| crystal | symmetry | case | theory | remark | result | expt. |
|---|---|---|---|---|---|---|
| In2AlAs2Sb | Imm2 | Te substituting for As (next to 2 Al and 2 In), 25% Te | PBE | - | calculated energy gap between occupied and unoccupied states 0.000 eV | - |
| Ti3Hf | Imm2 | (100) surface, 9.0 Å thick | PBEsol | - | DOS near EF (about ±0.2 eV) 1.121 states/eV per atom | - |
| silica (SiO2) | - | (10-10) slab, thickness: approx. 7 Å | PBE | - | conduction band minimum below the vacuum level 5.19 eV | - |
| PtCoSi2 | Pmc21 | (010) surface, 5.9 Å thick | MACE-MPA-0 (machine-learned potential) | - | E_surf 1.81 J/m² | - |
| Ge2As2Te5 | P-3m1 | - | rev-vdW-DF2 | - | lattice constant a 4.145 Å; lattice constant c 16.71 Å | a = 4.084, c = 17.01 Å (trigonal) |
| Sn2SSe | R-3m | - | LAK | doubtful: it includes the strain energy of another functional's geometry | ΔEf -0.28 eV atom⁻¹ | - |
| SnZnBeGeP4 | I-4 | (100) surface, 8.1 Å thick | PBEsol | - | conduction band minimum below the vacuum level 4.30 eV | - |
| HfTi3N4 | Pmmm | neutral N vacancy (site 2 of 3), 32-atom cell, from the pure elements | PBE | doubtful: it includes the strain energy of another functional's geometry | formation energy E_f 2.87 eV | - |